Calculated properties

## the aqueous cleavage of the Si-O bond of Si(OH)3-OGa(OH)2(H2O) (a cluster model of a silicate of Ga) by acid hydrolysis with H3O⁺, 3 further explicit waters, etchant at 1 mol/L, associative path
r2SCAN-D4/SMD//B3LYP-D4 results
remark: this method missed its lab check; includes the metal's uptake of water; the metal may hold too few waters; forms with a further bridge, which can be much lower, were left out
Gibbs free energy change from the separated reactants to the second intermediate, an adduct, at 25 °C: 17.3 kJ mol⁻¹
Gibbs free energy of TS3 (Si-O bond cleavage) relative to the separated reactants at 25 °C: 33.7 kJ mol⁻¹
relative free energy of the product complex (PC) at 25 °C, with the sum of the isolated reactants set to zero: -4.9 kJ mol⁻¹